Calculated properties

AuPtCs2F6 [Fm-3m] | TPSS | density of states within about 0.2 eV of the Fermi energy: 0.179 states/eV per atom
BiSbTe3 [P2/m], +2% uniaxial strain along [010] | vdW-DF-cx (remark: doubtful) | energy relative to the unstrained structure: 1.808 meV/atom